{"formula": "dissociation of adsorbed MoBr4 into adsorbed MoBr3 and Br on CH3-precovered Mo(110) (7.1 CH3 per nm²)", "case": "surface cell area 1.12 nm²", "xc": "r2SCAN+rVV10//rev-vdW-DF2", "remark": "the same calculation in rev-vdW-DF2 missed its lab check on clean surfaces' barriers; the clean surface's value is doubtful", "ΔE_TS relative to the clean surface (gas-phase reference for both) [eV]": 5.29}
{"formula": "reaction Ir(cod)(Cp)* → Ir(cyclo[CCHCHCHCH])(cod)* + H* on Ir(211) precovered with 7.7 O per nm²", "case": "1.82 nm² cell, cod: 1,5-cyclooctadiene", "xc": "RPBE//rev-vdW-DF2", "remark": "the barrier may be too low, as DFT didn't follow the whole path; the clean surface was searched harder than the layer; it binds differently on the clean surface; the clean surface's value is doubtful", "ΔE_TS relative to the clean surface (gas-phase reference for both) [eV]": 0.72}
{"formula": "surface reaction CH3OH* → CH3* + OH* on the (0001) facet of Ru precovered with 0.6 p-cymene nm⁻²", "case": "1.59 nm² cell, cymene: p-cymene", "xc": "r2SCAN+rVV10//rev-vdW-DF2", "remark": "the same calculation in rev-vdW-DF2 missed its lab check on clean surfaces' barriers; the clean surface's cell may differ in width", "ΔE_TS relative to the clean surface (gas-phase reference for both) [eV]": 0.08}
{"formula": "reaction SiH3N(CH3)2* → N(CH3)2* + SiH3* on Si-terminated CoSi2(111) precovered with 2.7 Me-amd per nm²", "case": "1.49 nm² cell, Me-amd: N,N'-dimethylacetamidinate", "xc": "optB88-vdW//rev-vdW-DF2", "remark": "the same calculation in rev-vdW-DF2 missed its lab check on clean surfaces' barriers; the layer has a lower arrangement that the search missed; the layer rearranges into a higher form than its reference, and a lower one may exist; only an estimate, as no saddle converged; it binds differently on the clean surface; the clean surface's cell may differ in width; the clean surface's value is doubtful", "ΔE_TS relative to the clean surface (gas-phase reference for both) [eV]": 0.89}